Computed values

| crystal | symmetry | system | theory | remark | d_NN(N–Sb) at q = -1 [angstrom] | N off-site displacement, q = -1 [angstrom] |
|---|---|---|---|---|---|---|
| stibnite Sb2S3 | Pnma, no. 62 | nitrogen at the sulfur position (N_S), 4c Wyckoff site, 3 Sb neighbors, mean distance 2.75 Å | DD-RSH-CAM | this charge state isn't settled | 2.09 | 0.72 |